Crystal; Symmetry; Functional; E_f [eV/atom]
Al2GaP2As; P3m1; DFT (PBEsol); -0.48